DFT results

ScSeS (space group P-1) by HSE06 hybrid DFT → lattice parameter a 3.890 angstrom, b-axis length 5.161 angstrom, unit-cell parameter c 6.971 angstrom, calculated density 4.032 g/cc, mean nearest-neighbor separation 2.475 angstrom, minimum atomic pair distance r_min 2.378 angstrom
RbCl2F (space group P4/mmm), neutral Li interstitial, 32-atom cell, from the pure elements by SevenNet-0+D3(BJ) (machine-learned potential) → formation energy E_f -3.1 eV
LaAg2Zn2, slab cut parallel to the (100) plane, approximately 8 Å thick, indexed in the ordered unit cell, with Hg on the outermost Ag sites by DFT (PBEsol) → mean nearest-neighbor separation 2.660 angstrom, height difference Δz between the highest and lowest atoms 6.507 angstrom, substituent–host NN distance in the slab 2.668 angstrom
Zn2ZrF8 (space group C2/m) by HSE06 hybrid DFT → lattice parameter a 9.485 angstrom, b-axis length 7.025 angstrom, unit-cell parameter c 4.315 angstrom, calculated density 4.325 g/cc, mean nearest-neighbor separation 1.999 angstrom, β (conventional cell) 92.85 degrees
Ag3Cu2Pt2 (space group Fmmm) by r2SCAN meta-GGA → mean bond length at the Pt site for 8-fold coordination 2.720 angstrom
Sr2Ca2Mg (space group I4/mmm), (100) surface, 4.2 Å film by HSE06 hybrid DFT (remark: doubtful: it includes the strain energy of another functional's geometry) → E_surf 0.5 J/m2
YLu2Sc3Pd6 (space group Immm) by PET-MAD-S 1.6 (machine-learned potential) → volume per atom 19 Å³/atom
(001)-oriented FeCo4Ni7 surface (space group P-1), 12.0 Å thin film by DFT (PBEsol) → magnetic moment 1.2 μB/atom
Pb2CdSn3S6 (space group P-1), neutral point defect Sn_i, pure-element reservoirs, 36-atom supercell by optB88-vdW (remark: doubtful: it includes the strain energy of another functional's geometry) → formation energy E_f 4.1 eV
LiLuSeS (space group P1) by DFT (PBEsol) → ΔH_f -1.8 eV/atom
6R-TaS2 (space group R3m), Ni substituting for Ta (site 2 of 2), 1 in 8 by rev-vdW-DF2 → ΔE_sub 3.1 eV
Sc8As3Te4S (space group R-3m), neutral point defect V_Sc (next to 3 As and 3 Te), pure-element reservoirs, 32-atom supercell by r2SCAN meta-GGA → formation energy E_f 2.1 eV
La2AsSe (space group I41/amd), point defect Sb_As, substitution level 1/8 by DFT-LDA (remark: doubtful: it includes the strain energy of another functional's geometry) → ΔE_sub 0.9 eV
(001)-oriented Ta6WMo5 surface (space group Immm), 20.3 Å thin film by r²SCAN+SOC → DOS near E_F (about ±0.2 eV) 0.716 states/eV per atom
ZrPtSe2Te2 (space group P3m1), neutral point defect V_Zr (next to 3 Se and 3 Te), pure-element reservoirs, 36-atom supercell by r2SCAN meta-GGA (remark: doubtful: it includes the strain energy of another functional's geometry) → formation energy E_f 5.3 eV
(100)-oriented Ti8In surface (space group I4/mmm), 8.9 Å thin film by HSE06 hybrid DFT → calculated E_g 0.0 eV
RbTlS (space group P3m1), point defect I_S, substitution level 1/9 by PET-OMat-S (machine-learned potential) → ΔE_sub -0.3 eV
B2NP (space group P-4m2), (100) surface, 4.3 Å film by TPSS (remark: doubtful: it includes the strain energy of another functional's geometry) → E_surf 1.6 J/m2
MnVP2O8F2 (space group P-1), neutral point defect Vac_O (site 2 of 4), 28-atom simulation cell by LDA+U → cell spin magnetic moment 10 μ_B, largest single-site spin moment (m_max) 3.738 μ_B
Te (space group Pm-3m), (001) surface, 6.5 Å film by HSE06 hybrid DFT → work function φ 4.9 eV; vs observed: Te (P3121): work function 4.8 eV (approximate value)
(110)-oriented rock-salt tin monoarsenide surface (space group Fm-3m), 8.1 Å thin film by DFT (PBEsol) (remark: doubtful) → DOS near E_F (about ±0.2 eV) 0.545 states/eV per atom
(001)-oriented SrAu3Sn2 surface (space group C2/m), 13.2 Å thin film by DFT-LDA → DOS near E_F (about ±0.2 eV) 0.319 states/eV per atom
Zn2SnSe4 (space group I-4), vanadium at the Sn position, substitution level 1/5 by DFT (PBEsol) → cell spin magnetic moment 1 μ_B, largest single-site spin moment (m_max) 0.952 μ_B
Pd3NiSe8 (space group C2/m), nanosheet, 2-layer slab by DFT (PBEsol) → work function φ 5.0 eV